With r²SCAN, we obtain for the (11-20) face of Eu1 N7 Si4 Y1 (P63mc, no. 186) an ionization potential (IP) of 3.65 eV.

Calculations on the (111) face of Ca1 Mo1 O6 Sr2 (P21/c, no. 14) with r²SCAN yield an ionization potential (IP) of 5.45 eV.